Simulation summary

- WTaSe3Te (P3m1): PBE+D3(BJ) energy of formation -0.55 eV/atom
- tetragonal Mg2CdZnO4 (#99): SevenNet-l3i5 (machine-learned potential) volume 11.1 Å³/atom
- tetragonal Hf2MnCo (#139): r2SCAN (remark: doubtful: it includes the strain energy of another functional's geometry) energy relative to the P4/mmm order with 33% unlike pairs -1.177 meV/atom
- monoclinic LaLuSi2O7 (#5): PBE volume 13.8 Å³/atom
- cubic Ba2LaTaO6 (#225): PET-MAD-S 1.6 (machine-learned potential) shear modulus (Hill average) 51.83 GPa, Young's modulus (Hill average) 136.5 GPa, elastic constant C11 257.4 GPa, elastic constant C12 57.17 GPa, elastic constant C44 32.26 GPa, Poisson's ratio (Hill average) 0.316
- monoclinic WMoN (#10), under +1.5% shear between [010] and [100]: LAK density of states within about 0.2 eV of the Fermi level 0.518 states/eV per atom
- NbSSe (P-6m2), +1% uniaxial strain along [1-100]: LDA (remark: doubtful: the differences between the cells may be largely numerical noise or rounding) density of states within about 0.2 eV of the Fermi level 0.887 states/eV per atom
- monoclinic YGaAl4N6 (#8): HSE06 computed band gap 4.06 eV